1. CuTi2SbO6 [Pbca]: r2SCAN+rVV10 magnetic moment 0.00 μB/atom
2. HfV6Rh [P4/nmm, no. 129]: DFT-r2SCAN magnetic moment 0.00 μB/atom
3. Hf2ZrNi9 [R-3m, no. 166]: DFT-r2SCAN magnetic moment 0.00 μB/atom
4. MnAlF7 [Pmmn, no. 59]: r2SCAN+U magnetic moment 0.00 μB/atom
5. Sc2VTe5 [C2/m, no. 12]: r2SCAN+rVV10 (remark: the magnetic order is undecided) magnetic moment 0.21 μB/atom
6. Ga5Ge3 [C2/m]: DFT-r2SCAN magnetic moment 0.00 μB/atom
7. Au2RuTe3 [Pm, no. 6]: r2SCAN+rVV10 magnetic moment 0.00 μB/atom
8. CrNb12O9 [I4mm, no. 107]: r2SCANh magnetic moment 0.00 μB/atom